Computed values

Crystal, Space group, Method, Extinction coefficient κ of the film at a wavelength of 248 nm, "n (film, λ = 248 nm)"
InMnPd2, No. 225, "r2SCAN, with independent particles", 1.99, 1.70
InPd4Ge, No. 62, "r2SCAN, with independent particles", 1.86, 1.75
HgAu, No. 194, "r2SCAN, with independent particles", 1.79, 1.13
Ba2CuGe2O7, P-421m, "r2SCAN+U with the gap of HSE06, with independent particles", 0.06, 1.90
NdSbTe, No. 129, "r2SCAN+rVV10, with independent particles", 2.73, 2.39
NiSeO4 (nickel(II) selenate), No. 63, "r2SCAN+U with the gap of HSE06, with independent particles", 0.01, 2.20
B20 MnSi, P213, "r2SCAN+rVV10, with independent particles", 1.73, 2.92
Sc5Sb4S, No. 87, "r2SCAN+rVV10, with independent particles", 1.95, 1.87
Sb2AsTe, R-3m, "r2SCAN+rVV10, with independent particles", 1.68, 0.44
K2PbO3 (potassium metaplumbate), No. 36, "r2SCAN+rVV10 with the gap of HSE06, with independent particles", 0.60, 1.74
Bi3Ca4, No. 220, "r2SCAN, with independent particles", 2.39, 1.74
Zr8O3N2, No. 166, "r2SCAN, with independent particles", 1.95, 1.95
TlSe-type InGaTe2, I4/mcm, "r2SCAN+rVV10, with independent particles", 2.52, 1.71
Ir4SrB4, No. 86, "r2SCAN, with independent particles", 2.03, 2.20
Cu2MgP2O8, No. 1, "r2SCAN+U with the gap of HSE06, with independent particles", 0.35, 1.73
orthorhombic NiTiSi, -, "r2SCAN, with independent particles", 2.20, 2.39
Zr4MgN5, No. 87, "r2SCAN, with independent particles", 0.86, 2.64
Tb2CN3Br, No. 65, "r2SCAN with the gap of HSE06, with independent particles", 0.50, 3.05
gamma-trititanium pentaoxide, -, "r2SCAN, with independent particles", 0.90, 2.79
Gd(CN2)F, Cmcm, "r2SCAN with the gap of HSE06, with independent particles", 0.21, 2.48
Er3AsS2, No. 71, "r2SCAN, with independent particles", 1.26, 2.44
γ-Nb4N3, -, "r2SCAN, with independent particles", 2.00, 2.03
IrPtCa2O6, No. 12, "r2SCAN with the gap of HSE06, with independent particles", 0.88, 2.27
GaCu4Tb, No. 65, "r2SCAN, with independent particles", 2.23, 1.76